GAM predicts that ScInAl2N4 (R3m, #160) has a lowest zone-center optical phonon frequency (negative if imaginary) of 105.6 cm^-1.